Simulation summary

r²SCAN predicts that Sc6Os7Al16 [Fm-3m] has an unscreened Drude plasma energy of 2.55 eV, a lowest plasmon excitation energy of 19.15 eV, a quasi-static Q_LSPR (−ε1/ε2) at 633 nm of 0.08, a solar-weighted absorptance of an optically thick sample of 44 %, a light transmittance τv of a 10 nm layer of 33 % and an average interband dielectric loss factor ε″ over the 800–2500 nm band of 39. r²SCAN predicts that Ag2Au3Sb [Cmmm, orthorhombic] has an Ag–Au nearest-neighbor distance of 2.89 Å and an Au–Sb nearest-neighbor distance of 2.94 Å. r²SCAN shifted to the HSE06 gap gives K2ZnPu3O12 [P-1, triclinic] a real part of the refractive index at 589 nm with the electric field 32° off the b axis of 2.16, an index of refraction at 589 nm for light polarized 51° from the c-axis of 2.21 and a real part of the refractive index at 589 nm with the electric field 47° off the a axis of 2.36. r²SCAN gives LaNi4Sn12 [Im-3] a ⟨q_Bader⟩(La) of 1.42 e, a ⟨q_Bader⟩(Ni) of -0.58 e and a ⟨q_Bader⟩(Sn) of 0.08 e. r²SCAN predicts that La3Mg2In3 [Immm, orthorhombic] has a Fermi-level DOS projected onto La 5d orbitals (per eV per La atom) of 0.81, a Fermi-level DOS projected onto La 4f orbitals (per eV per La atom) of 0.099, a Fermi-level DOS projected onto In 5s orbitals (per eV per In atom) of 0.038 and a Fermi-level DOS projected onto In 5p orbitals (per eV per In atom) of 0.30. r²SCAN + spin-orbit coupling gives CsKCu2I4 [I222, orthorhombic] a spin-splitting energy ΔE (VB) of 98 meV, a VB spin-splitting coefficient α of 0.31 eV Å, a spin-orbit-induced spin splitting in the conduction band of 0.00 meV and a spin-splitting parameter α of the conduction band of 0.10 eV Å. r²SCAN gives Mn2AuS4 [Fd-3m, cubic] a N(EF) of 0.43 per eV per atom. r²SCAN predicts that AuGaS2 [Pc, monoclinic] has an effective mass of electrons at an angle of 13° to the crystallographic a axis of 0.26 mₑ, an electron effective mass at 13° from the normal to the ab plane of 0.43 mₑ and a me*[010] of 1.2 mₑ.